* Ti2WAl2 [C2/m, monoclinic], under biaxial strain of +1.2% in the (001) plane: EAM (force field) (remark: doubtful: it relaxed to a cell whose proportions differ from the given one's by over 8%) E_strained − E_unstrained 2.627 meV/atom, average in-plane stress (tensile positive) 1.980 GPa
* ZrTaFe7 [Cm, monoclinic]: MACE-MPA-0 (machine-learned potential) V/N 13 A^3/atom
* PdNi2Zn [P4/mmm, tetragonal], in the unit cell of PdNi2Al: r2SCAN meta-GGA calculated Eg 0.0 eV
* NbAg4 [R-3m, rhombohedral]: r2SCAN+rVV10 (remark: doubtful: it includes the strain energy of another functional's geometry) formation energy from the elements 0.1 eV atom⁻¹
* titanite-type CaGe2O5 [C2/c]: M06 calculated Eg 5.3 eV
* BaCrS2 [P4/nmm], +1.5% biaxial strain in the (001) plane: TM V/N 24 A^3/atom
* InGa4AlN6 [P3, trigonal]: DFT-LDA me* 0.18 m_e
* Ta5W4Mo [P4/mmm]: r2SCAN meta-GGA lattice parameter along the a axis 3.223 Å, length of lattice vector c 16.12 Å, D_calc 17.21 g/cm³, average nearest-neighbor distance ⟨dNN⟩ 2.789 Å, distance from tungsten to the closest atom in its first coordination shell 2.791 Å, longest center-to-vertex distance in the W coordination polyhedron 2.796 Å